DFT results

WSnO4 in #65 / DFT (PBEsol) / computed band gap: 0.00 eV; vs measured: WSnO4 (β, P213): optical gap = 2.91 eV (powder, microcubes)
Ga2AlP3 in P3m1, -1.2% uniaxial strain along [1-100] / HSE06@PBE / computed smallest direct gap: 2.819 eV
CaZrSi2 in #38, under biaxial strain of +2% in the (001) plane / DFT (PBEsol) / computed band gap: 0.00 eV
Sb4TeSe in P-3m1, +0.75% uniaxial strain along [0001] / DFT (PBEsol) / lattice constant a: 4.154 Å / lattice constant c: 23.13 Å / density: 6.662 g/cm³ / mean distance to the nearest neighbour: 2.930 Å / shortest distance from Se to its first shell of neighbours: 2.909 Å / longest distance from Se to its first shell of neighbours: 3.161 Å